Stillinger-Weber (force field) gives ordered Cd0.8Hg0.2S0.4Te0.6 [Cm, #8] a cell volume per atom of 30.0 Å3/atom.
MACE-MPA-0 (machine-learned potential) predicts that ScNiC2 [P4/nmm, #129] has a cell volume per atom of 10.4 Å3/atom.
HSE06 predicts that Cu2InGaSe4 [I-4] has a cell volume per atom of 25.8 Å3/atom.
PBEsol predicts that K2Sn3Te5 [C2/m] has a cell volume per atom of 35.8 Å3/atom.
PBEsol gives ordered Hf5Zn2Al0.5Ga0.5 [Cmmm, #65] (remark: doubtful: it relaxed to a cell whose proportions differ from the given one's by over 8%) a cell volume per atom of 18.4 Å3/atom.
PBEsol gives Hf2Pt3Pd [P4mm] a cell volume per atom of 16.8 Å3/atom.
SevenNet-0 (machine-learned potential) gives SrCaCl4 [Cmmm] a cell volume per atom of 31.9 Å3/atom.
PBEsol predicts that Sc2Fe3Si [P63/mmc, #194] has a cell volume per atom of 13.5 Å3/atom.